H transfer from adsorbed cyclo[CH2CH2CH2CHCH2CH2CHCH] to the Ir(111) surface to form adsorbed cod, cod: 1,5-cyclooctadiene by harmonic transition-state theory on r²SCAN+rVV10//rev-vdW-DF2 (remark: the same calculation in rev-vdW-DF2 missed its lab check on barriers) -> log10 k_fwd (s⁻¹) at 200 °C 5.7, log10 k_fwd (s⁻¹) at 300 °C 7.1, log10 k_fwd (s⁻¹) at 400 °C 8.1, log10(k_rev/s⁻¹) at 300 °C, per site at unit coverages 5.0